PBEsol on HSE06 geometries predicts that v_Al in aluminum nitride (AlN) (charge -1, spin 1, about Cs symmetry, nucleus: Al with 4 N at 1.87 to 1.89 Å, 1.87 Å from the atom with the most spin, mean of 2 alike) (remark: the isotropic part lacks core polarization) has an isotropic ²⁷Al hyperfine coupling a of -11.3 MHz and an axial ²⁷Al hyperfine coupling b (A∥ = a + 2b) of 0.45 MHz. r2SCAN + dilute-defect thermodynamics predicts that Al on Ni's site in NiAl (Pm-3m) (remark: not checked against measurements) has an effective formation energy at low temperature (stoichiometric crystal) of 2.11 eV. vdW-DF2 predicts that atomic I adsorbed on bare Cu(111) (coverage 1.14 per nm²) has a shortest bond from adsorbate I to surface Cu of 2.82 Å. r²SCAN gives a Zn atom (bonded to 4 O; 3.07 Å from the defect) at an O vacancy (charge +2; the missing O was bonded to 2 In and 2 Zn; nearest metals In at 2.2 Å, In at 2.4 Å, Zn at 2.7 Å, Zn at 2.9 Å and Zn at 3.1 Å) in melt-quenched amorphous InGaZnO4 (quench rate 270 K/ps) (remark: not checked against measurements; a learned potential made the glass; without the cell's charged background, about 0.2 eV higher per unit of positive charge; with the core hole its sign may differ) an initial-state Zn 1s binding-energy shift (relative to its element's mean in the defect-free film) of 0.51 eV and an initial-state Zn 1s binding-energy shift (relative to the same atom without the defect) of 0.24 eV. PBE0-D3(BJ) on r2SCAN+rVV10 geometries gives the reaction Si-O + H2O → Si-OH + H-O of one molecule with one Si-O bond in a-Na2Si2O5 (at one 1.58 Å bond picked as typical, with the attacked Si bonded to 4 O, and the leaving O to 1 Si and 3 Na at angles of 92°, 108° and 132° to the bond) (remark: barely checked against measurements; a learned potential made the glass; other bonds change too; probably about 0.2 eV too low, to judge by coupled cluster on molecules; the search is unsure in glasses with a metal; the attacked bond doesn't fully break) a transition-state energy (relative to the free gas and the empty glass) of 1.07 eV. HSE06-D3(BJ)//r2SCAN+rVV10 predicts that the reaction O-H* + MoF6 → O-MoF5* + HF at a full inhibitor layer of butylphosphonic acid (bound by BuPO3H2 + OH* → PC4H10O3* + H2O; 5.4 per nm²) on amorphous Al2O3 with 7.2 OH per nm² (1.11 nm² cell) (remark: not checked against measurements; from a constrained structure, not a true saddle; one patch of a glass that a learned potential made; the reference layer relaxed to a lower form; the slab has a lower form) has a transition-state energy (relative to the separated reactants) of 5.06 eV, an activation barrier (from the adsorbed state) of 5.43 eV and a shift of the transition-state energy by the inhibitor (inhibited less uninhibited surface, each at its best site) of 6.32 eV. ωB97X-D3(BJ) gives gaseous Si(OH)(NH2)(OSiH3)2 a dipole moment of 1.71 D. HSE06-D3(BJ)//r2SCAN+rVV10 predicts that the etch step (*Ge)(*GeH)(*Si)SiF + HF(g) + H2O(g) → (*Ge)(*GeH)SiF2 + *SiH + H2O(g) (HF breaking the Si-Si back bond, with H2O as the proton's relay) on (100) surface of Si0.5Ge0.5 in the 2×1 reconstruction with one H at each end of every dimer (at the Si that starts bonded to F at 1.61, Si at 2.36, Ge at 2.40 and Ge at 2.46 Å, whose 2.36 Å bond breaks, 1.22 nm² cell) (remark: not checked against measurements; one random arrangement of the alloy) has a co-adsorption energy of both molecules before reaction (negative if bound) of -0.84 eV, a reaction energy (from the separated reactants to the separated products) of -0.75 eV, a reaction energy (from the separated reactants to the adsorbed products, before desorption) of -1.07 eV and a desorption energy of the gaseous product of 0.31 eV. rev-vdW-DF2 on r2SCAN+rVV10 geometries predicts that the reaction Si-C + HBr → Si-Br + H-C of one molecule with one Si-C bond in non-crystalline SiCN hydrogenated to 39 at.% H (cell formula Si36N22C28H54) (at one 1.89 Å bond picked as typical, with the attacked Si bonded to 3 N and 1 C, and the leaving C to 2 H and 2 Si at angles of 107°, 110° and 115° to the bond) (remark: the same calculation in r2SCAN+rVV10 missed its lab check on reaction energies; the glass is a bond-switching model; the molecule splits at another bond first) has a reaction energy (from the free gas and the empty glass, negative if favourable) of 0.70 eV. scalar-relativistic PBE0 predicts that an isolated Al⁰–Rb⁰ atom pair (lowest electronic state found, head-on collision, by centre-of-mass energy) (remark: not checked against measurements) has a distance of closest approach (at 1000 eV) of 0.501 Å and a distance of closest approach (at 3000 eV) of 0.3266 Å. r²SCAN predicts that amorphous indium tin zinc oxide (In:Sn:Zn = 3:1:2 in atomic ratio) with interstitial hydrogen (charge -1, as a hydroxyl whose O is bonded to In at 2.21 Å, In at 2.24 Å, In at 2.34 Å, with the next O 2.11 Å from H) (remark: a learned potential made the glass; this method's wavenumbers just missed their lab check) has a harmonic O-H stretch wavenumber of 3612 cm-1, a O-H bond length of 0.971 Å and a Bader charge of H of 0.56 e. rev-vdW-DF2 predicts that W adsorbed on free-standing single-layer 2H-MoTe2 (remark: the same atoms are lower as another defect; such values missed their lab check) has a transition level above valence band (+1/0) of 0.36 eV, a transition level below conduction band (+1/0) of 0.75 eV and a transition level relative to the vacuum level (+1/0) of -4.72 eV. GGA-PBEsol predicts that tetragonal (P42/nmc) Hf0.5Zr0.5O2 co-doped with 6.25 at.% Sc and 6.25 at.% Ta (cation basis) (stress-free, one quasi-random Hf14Zr14Sc2Ta2O64 cell) (remark: not checked against measurements) has a mean optical permittivity of 5.41. r²SCAN gives an O atom (neighbours Ga at 1.86 Å (which has 4 O), In at 2.18 Å (4 O), In at 2.19 Å (5 O), Zn at 2.22 Å (4 O); 2.68 Å from the defect) at an O vacancy holding one H (charge +1; as H on metal; the missing O was bonded to 2 Ga and 1 Zn; nearest metals Ga at 1.8 Å, Zn at 1.9 Å, Ga at 2.6 Å, Ga at 2.7 Å and Ga at 3.7 Å) in non-crystalline In–Ga–Zn oxide with [In]:[Ga]:[Zn] = 2:1:1 (remark: such values missed their lab check; a learned potential made the glass) a quadrupole coupling C_Q of ¹⁷O of 3.46 MHz and a field-gradient asymmetry η of 0.69. r2SCAN+rVV10 gives Al substituting for Sc at the coincidence interface of Al3Sc(111) with two sheets of graphene (one antisite atom per 0.87 nm², matched at 3:16 surface cells, rotated by 30°, graphene strained by 1.8% and 1.8%) (remark: not checked against measurements; an idealized interface, with no sites tried inside the graphene) a segregation energy from a substitutional site in bulk Al3Sc (negative if bound) (most stable site) of -0.95 eV. LAK on r2SCAN geometries gives an O atom (bonded to 1 Ga and 3 Zn; 2.62 Å from the defect) at interstitial H (charge +1; as a hydroxyl; nearest metals Ga at 2.2 Å, Zn at 2.4 Å, Zn at 2.5 Å, Zn at 2.6 Å and Ga at 2.7 Å) in amorphous Ga-Zn-O with Ga:Zn = 1:1 (remark: such values missed their lab check; a learned potential made the glass; the sign means little, as η is near 1) a quadrupole coupling C_Q of ¹⁷O of -3.65 MHz. HISS gives a +2 charged peroxide defect (self-trapped holes) in amorphous indium gallium zinc oxide (In:Ga:Zn = 1:3:6) (on atoms within a few Å of an O site at the top of the valence band, originally bonded to Ga at 1.87 Å, Zn at 1.94 Å, Zn at 1.95 Å, Zn at 2.24 Å) (remark: a learned potential made the glass; not checked against measurements, and a related check on crystals missed; one site in one model) a transition level below conduction band (+2/0) of 2.28 eV and a transition level above valence band (+2/0) of 1.49 eV. r²SCAN predicts that hexagonal ScAuSi (P-6m2) (r2SCAN structure) has a mean Fermi velocity of 4.90 ×10⁵ m/s. transition-state theory on rev-vdW-DF2//r2SCAN+rVV10 predicts that the reaction MoCl5 → MoCl4* + Cl* at a full inhibitor layer of aniline (bound by aniline → C6H6N* + H*; 1.4 per nm²), less one molecule per cell, on dried a-SiO2 with strained, exposed Si sites and 1.4 free OH/nm² (1.45 nm² cell, gas at 10 Pa) (remark: not checked against measurements; one patch of a glass that a learned potential made; the slab has a lower form; with estimated vibrations) has a log10 of the forward rate per site in s⁻¹, ignoring the reverse reaction (400 °C) of 4.1. HSE06 predicts that interstitial H near the interface of amorphous Al2O3 on β-Ga2O3(-201) (1.2 Å into the amorphous Al2O3 from interface 2, bonded to 1 O at charge +1, bonded to 1 Ga at charge -1) (remark: one site in one model; a metastable level; this method missed its lab check; includes rebonding) has a vertical level above valence band of β-Ga2O3 (charge 0 to -1) of 4.44 eV, a relaxation energy after the vertical transition (charge 0 to -1) of 2.22 eV, a vertical level above valence band of β-Ga2O3 (charge -1 to 0) of 0.79 eV, a relaxation energy after the vertical transition (charge -1 to 0) of 1.42 eV and a mass-weighted displacement ΔQ between the charge states (0/-1) of 3.5 amu^½ Å. r2SCAN ΔSCF on r2SCAN+rVV10 geometries predicts that a C atom (in C3H9Si; bonded to 3 H and Si, and to Ru of the surface; one of 2 alike) of reacted SiHMe3 (split into C3H9Si (on Ru) and H (on Ru)) on clean Ru(0001) (coverage 0.99 per nm²) (remark: not checked against measurements; other products may be lower) has a core-level C 1s binding-energy shift (relative to C bonded to 3 H and Si in gaseous SiHMe3, after adding the adsorbate-free surface's work function) of -1.26 eV, an initial-state part of the C 1s shift (relative to C bonded to 3 H and Si in gaseous SiHMe3, after adding the adsorbate-free surface's work function) of 1.67 eV and a final-state (screening) part of the C 1s shift (relative to C bonded to 3 H and Si in gaseous SiHMe3, after adding the adsorbate-free surface's work function) of -2.93 eV. transition-state theory on HSE06-D3(BJ)//r2SCAN+rVV10 gives MoCl5 adsorbed on a full inhibitor layer of acetylacetone (enol) (bound by Hacac + OH* → C5H7O2* + H2O; 2.0 per nm²) on amorphous TiO2 film surface with an areal OH density of 4.1/nm² (1.46 nm² cell) (remark: not checked against measurements; one patch of a glass that a learned potential made; with estimated vibrations) a Arrhenius activation energy of molecular desorption (400 °C) of 0.99 eV, a log10 of the rate constant of molecular desorption in s⁻¹ (250 °C) of 7.0, a log10 of the rate constant of molecular desorption in s⁻¹ (400 °C) of 9.1 and a log10 of the rate constant of molecular desorption in s⁻¹ (550 °C) of 10.5. HSE06 ΔSCF on r2SCAN geometries predicts that Te on Si's site next to interstitial C in diamond cubic Si (Fd-3m) (charge +2, atom: C with 4 Si at 1.80 to 1.95 Å, part of the defect) (remark: such values missed their lab check; one k-point can split like atoms by about 0.3 eV) has a core-level C 1s binding-energy shift (relative to C on Si's site at charge 0) of -0.48 eV. r2SCAN+rVV10 gives RuO4 adsorbed on a full inhibitor layer of CF3COOH (bound by CF3COOH + NH2* → C2O2F3* + NH3; 3.4 per nm²), less one molecule per cell, on amorphous Si3N4 with surface densities of 4.3 NH2 and 4.3 NH per nm² (1.16 nm² cell) (remark: one patch of a glass that a learned potential made; the slab has a lower form) a shortest distance from the molecule's Ru to the surface's N of 3.16 Å, a height of the precursor's Ru above the undisturbed layer's top heavy atom of -1.5 Å and a net Bader charge of the adsorbed molecule of -0.04 e.